{"compound": "SrHN(110) surface", "space_group": "I4mm", "system": "10.6 Å film", "method": "DFT (LDA)", "E_vac − E_VBM [eV]": 2.65}
{"compound": "Ba2IrCuS5O", "space_group": "Cm", "method": "DFT (LDA)", "remark": "doubtful: it includes the strain energy of another functional's geometry", "mixing energy relative to Ba2IrCuO6 and Ba2IrCuS6 in the I4/m structure [meV atom⁻¹]": 47.05}
{"compound": "Ni6BSn2", "space_group": "Fm-3m", "method": "DFT-r2SCAN", "lattice constant a [Å]": 7.550}
{"compound": "AuAl(101) surface", "space_group": "P4/nmm", "system": "8.8 Å film", "method": "DFT-HSE06", "WF [eV]": 4.28}
{"compound": "PtPd3Ga4", "space_group": "R3", "method": "HSEsol", "average DOS within approximately ±0.4 eV of the Fermi level [states/eV per atom]": 0.213}
{"compound": "Zn3S2Te(11-20) surface", "space_group": "P3m1", "system": "4.0 Å film", "method": "HISS", "electron affinity χ [eV]": 2.69}
{"compound": "La5Ru2Au", "space_group": "Fmmm", "system": "cobalt at the ruthenium position (CoRu), 1 in 8", "method": "DFT-HSE06", "substitution energy E_sub [eV]": 1.52}
{"compound": "Al2O3 (aluminum oxide)", "space_group": "C2/c", "system": "(010) surface, 11.5 Å film", "lab value": "Al2O3 (phase not stated): mean surface energy = 0.905 J/m² (polycrystal)", "method": "DFT (LDA)", "γ_surf [J/m²]": 1.88}
{"compound": "Ta2Mo5C3N4", "space_group": "P-6m2", "system": "phosphorus at the carbon position (PC) (next to 3 Mo and 3 Ta), 8.33% P", "method": "DFT-r2SCAN", "lattice constant a [Å]": 2.930, "unit-cell parameter c [Å]": 20.04, "average bond length at the dopant site (6 nearest neighbors) [Å]": 2.343, "relative change in volume per atom [%]": 1.507}
{"compound": "LaRuSi2", "space_group": "P21/m", "system": "(010) surface, 10.2 Å film", "method": "rVV10", "remark": "doubtful: it includes the strain energy of another functional's geometry", "γ_surf [J/m²]": 1.48}
{"compound": "TiHfTaSe6", "space_group": "Cm", "system": "two-dimensional (2D) nanosheet, 1 layer", "method": "DFT (LDA)", "average DOS within approximately ±0.2 eV of the Fermi level [states/eV per atom]": 0.449}
{"compound": "MoGaO4(110) surface", "space_group": "I41md", "system": "9.2 Å film", "method": "DFT-HSE06", "maximum site-projected spin moment [μB]": 0.897}